DFT results

| Crystal | System | Functional | Remark | Core-level C 1s binding energy (from the vacuum level of the adsorbate-free surface, calibrated to one measured line) [eV] |
|---|---|---|---|---|
| dried amorphous SiO₂ surface with strained, exposed Si and a free OH density of 1.4 nm⁻² | C atom (in C7H5CoO2; bonded to O and Co) of reacted CoCp(CO)2 (inserted into a surface Si-O bond), 0.69 nm⁻² coverage | HSE06 ΔSCF on r2SCAN+rVV10 geometries | its lab check passed, but had no case like this; one small patch, and a learned potential made the glass; the surface is metastable, as it has a lower form; other products may be lower; less sure, as electrons probably drifted into a level that the hole pulls down | 293.95 |